First-principles data

Task: estimate the HSEsol result for triclinic ZnSn<sub>3</sub>O<sub>7</sub> (P-1).
Answer: mean atomic volume 12 Å³/atom

Q: What does DD-r²SCANH give for Ca2BN2H (Pnma)?
A: The calculated band gap is 5.3 eV.

Task: estimate the HSE06 result for Ag32Cu15Ga2O4(PO4)15 (P1).
Answer: calculated band gap 1.3 eV

Q: What does r²SCAN+rVV10 give for monoclinic AgCuIn<sub>2</sub>Te<sub>2</sub>Se<sub>2</sub> (C2)?
A: The G is 17 GPa and the Young modulus is 46 GPa.

Task: estimate the r²SCAN+D4 result for rhombohedral YbAl<sub>2</sub>GeTe<sub>5</sub> (R3m) (remark: the magnetic order is undecided).
Answer: largest atom-resolved magnetic moment 0.09 Bohr magnetons, net magnetization 0.00 T and modulus of the electron spin polarization P(E<sub>F</sub>) 74 %

Task: estimate the the study of doping limits (r²SCAN+rVV10, against HSE06's band edges) result for Cs2PtTe2 (C2/m).
Answer: lowest Fermi level attainable by p-type doping, referenced to the VBM -1.07 eV and n-type pinning energy below the CBM 0.05 eV

Q: What does r²SCANh give for monoclinic Ga<sub>19</sub>Sn<sub>5</sub>SbO<sub>40</sub> (Cm)?
A: The calculated band gap is 1.8 eV.

Q: What does r²SCAN give for tetragonal AlTcN<sub>2</sub> (P-4m2)?
A: The net magnetization is 0.0 μ_B/atom.